Calculated properties

| Formula | Symmetry | Method | Incompressibility [GPa] |
|---|---|---|---|
| TiNi6In | P4/mmm | r2SCAN | 192 |